First-principles data

[GGA-PBEsol] tetragonal CoPtNiCuAl4 (space group I4mm): net magnetization = 0.10 μB/atom
[r2SCAN meta-GGA] orthorhombic ScTi5Co6 (space group Immm): net magnetization = 0.39 μB/atom
[HSE06+D3(BJ)] monoclinic Hf2ZrV2Se10 (space group C2/m), two-dimensional (2D) nanosheet, 1-layer-thick film: net magnetization = 0.17 μB/atom
[SOGGA11] tetragonal Fe2Ni12AlGa (space group I4/mmm): net magnetization = 0.64 μB/atom
[r2SCAN meta-GGA] tetragonal RuCo2Cu (space group I-4m2): net magnetization = 1.41 μB/atom
[r2SCAN meta-GGA] orthorhombic BaSr2RhO5 (space group Immm), (100) surface plane, 3.8 Å slab: net magnetization = 0.11 μB/atom
[HSE06 hybrid DFT] Fe2Ge, thin film exposing the (110) face, t ≈ 11 Å, outermost Fe atoms replaced with Mn: net magnetization = 2.12 μB/atom
[GGA-PBEsol] tetragonal Ni6InAl (space group P4/mmm): net magnetization = 0.16 μB/atom
[GGA-PBEsol] cubic VMn2Co (space group Fm-3m), (110) surface plane, 8.0 Å slab (remark: doubtful): net magnetization = 1.18 μB/atom
[r2SCAN meta-GGA] orthorhombic Ti2Co7 (space group Fmmm), (001) surface plane, 5.8 Å slab (remark: doubtful): net magnetization = 1.00 μB/atom
[r2SCAN meta-GGA] tetragonal Mn2FeB2 (space group P4/mbm): net magnetization = 1.31 μB/atom
[HSE06 hybrid DFT] rhombohedral RbGdO2 (space group R-3m), (11-20) surface plane, 3.5 Å slab: net magnetization = 1.75 μB/atom